Computed values

Calculations on a Ti atom (bonded to 5 N at 1.99 to 2.25 Å and 1 O at 2.06 Å; bonded to the added N; in the electrode's outer plane) at interstitial N (1.2 Å outside the electrode's outer plane) in a stack of amorphous HfO2 between TiN(001) electrodes with 5.2 more O per nm² with LAK ΔSCF on r2SCAN geometries (remark: atoms' shifts narrowly missed their lab check; one small model of the interface; the stack has a lower, rebuilt form; includes a wider rearrangement of the stack) yield a Ti 2p BE shift vs. the same atom without the defect of -0.32 eV. Calculations on Ti-site Al in antiferrodistortive SrTiO<sub>3</sub> (charge -1, atom: Ti with 6 O at 1.90 to 2.05 Å, 3.8 Å from the defect) with r2SCAN ΔSCF (remark: such values missed their lab check, which had only other elements) yield a Ti 2p core-level shift (CLS) referenced to the ideal bulk crystal of -0.06 eV, a Ti 2p BE shift due to initial-state effects, relative to the perfect lattice of -0.09 eV and a final-state contribution to the Ti 2p core-level shift relative to the perfect crystal of 0.03 eV. With r2SCAN ΔSCF, we obtain for a Ti atom (bonded to 1 C at 2.13 Å, 1 O at 2.41 Å and 4 Al at 2.76 to 3.10 Å; bonded to the added O; in the electrode's outer plane) at interstitial O (2.1 Å into the monoclinic HfO2(001) from the electrode's outer plane) in a stack of metal-insulator-metal stack (monoclinic HfO<sub>2</sub>(001), Ti<sub>3</sub>AlC(001) electrodes) (remark: atoms' shifts narrowly missed their lab check; one small model of the interface; includes a wider rearrangement of the stack; the stack's own moments are left out) a Ti 2p BE shift vs. the same atom without the defect of -0.01 eV. Calculations on interstitial Ti in monoclinic HfO2 [P21/c] (charge +2, atom: Ti with 6 O at 1.93 to 2.50 Å and 2 Hf at 2.53 Å, part of the defect) with r2SCAN ΔSCF (remark: such values missed their lab check, which had only other elements; the ground state's spin is unsure) yield a Ti 2p core-level shift with respect to Ti_Hf in the 0 charge state of -2.71 eV, an initial-state Ti 2p binding-energy shift with respect to the Ti_Hf defect with charge 0 of -2.88 eV and a core-hole screening contribution to the Ti 2p binding-energy shift with respect to substitutional Ti_Hf with charge 0 of 0.17 eV. Calculations on Ti-site Mg in anatase TiO<sub>2</sub> (charge -2, atom: Ti with 6 O at 1.87 to 2.04 Å, 3.0 Å from the defect) with PBEsol ΔSCF on r2SCAN geometries (remark: such values missed their lab check, which had only other elements) yield a Ti 2p core-level shift (CLS) referenced to the ideal bulk crystal of -0.26 eV. Calculations on a Ti atom (bonded to 1 O at 1.70 Å and 5 N at 2.13 to 2.47 Å; bonded to the added O; 0.3 Å outside the electrode's outer plane against the amorphous SiO2) at interstitial O (2.0 Å into the amorphous SiO2 from the electrode's outer plane) in a stack of a-HfO<sub>2</sub>/a-SiO<sub>2</sub> capacitor with TiN(001) top and bottom electrodes and an extra 1.7 O atoms per nm² with r2SCAN ΔSCF (remark: atoms' shifts narrowly missed their lab check; one small model of the interface) yield a Ti 2p BE shift vs. the same atom without the defect of 0.60 eV. Calculations on a Ti atom (bonded to 1 O at 1.85 Å and 5 N at 2.11 to 2.34 Å; 2.0 Å from the defect's centre; in the electrode's outer plane) at an O vacancy (2.0 Å into the monoclinic ZrO2(010) from the electrode's outer plane) in a stack of m-phase ZrO<sub>2</sub>(010) film between TiN(001) contacts with 5.5 added oxygen atoms per square nanometer with r2SCAN ΔSCF (remark: atoms' shifts narrowly missed their lab check; one small model of the interface; includes a wider rearrangement of the stack; atoms move off their sites; the defect has rebonded away from its first site) yield a Ti 2p BE shift vs. the same atom without the defect of -0.01 eV. Calculations on a Ti atom (bonded to 5 N at 2.07 to 2.14 Å; 2.2 Å from the defect's centre; 2.3 Å into the electrode from the electrode's outer plane that the polarization points away from) at an N vacancy (3.5 Å into the electrode from the electrode's outer plane that the polarization points towards) in a stack of Hf<sub>0.5</sub>Zr<sub>0.5</sub>O<sub>2</sub> (orthorhombic) between TiN(111) contacts with PBEsol ΔSCF on r2SCAN geometries (remark: atoms' shifts narrowly missed their lab check; one small model of the interface; the stack's own moments are left out) yield a Ti 2p BE shift vs. the same atom without the defect of -0.30 eV, a Ti 2p chemical shift due to initial-state effects, relative to the same atom in the defect-free system of -0.34 eV and a final-state component of the Ti 2p CLS vs. the same atom in the defect-free cell of 0.04 eV.